Calculated properties

| Compound | Space group | Method | Result |
|---|---|---|---|
| V4Fe | C2/m | DFT (r2SCAN) | real part ε_1 of the complex permittivity for 633 nm light -3.0; ε_2 at 633 nm 27 |
| YMgGa4 | Immm | DFT (r2SCAN) | intraband plasma frequency 4.94 eV; Fermi-surface rms average of v_F 7.77 ×10⁵ m/s; ρλ 16.4 ×10⁻¹⁶ Ω m²; minimum plasma energy ħω_p 3.82 eV; Drude plasma energy (maximum over directions) 5.67 eV; figure of merit ρλ along the optimal transport axis 12.8 ×10⁻¹⁶ Ω m² |
| Ti3CuZn2 | P4/mmm | DFT (r2SCAN) | mean net atomic charge of Ti from Bader analysis 1.05 e; mean net atomic charge of Cu from Bader analysis -1.15 e; mean net atomic charge of Zn from Bader analysis -1.00 e |
| Sc6Ni13Ga4 | Im-3m | DFT (r2SCAN) | DOS(E_F) 0.46 per eV per atom |
| Cs2CuBrCl3 | I4mm | hybrid DFT (HSE06) | calculated lowest direct bandgap 1.83 eV |
| Y2O2S | Immm | DFT (r2SCAN) | principal component of the electric field gradient at the sulfur site 1.28 ×10²¹ V/m²; S-site field-gradient asymmetry parameter 0.16; size of the S NMR quadrupolar coupling C_Q 2.15 MHz; highest ν_NQR(S) 1.08 MHz |
| CrW3O12 | P1 | DFT (r2SCAN) | formation energy per atom -2.1 eV atom⁻¹ |
| SrRhPdSi2 | I-4m2 | DFT (r2SCAN) | volume-normalized absorption cross section of a small nanosphere in water (400–700 nm) 26 μm²/μm³; volume-normalized absorption cross section of a small nanosphere in water (700–1350 nm) 7.2 μm²/μm³ |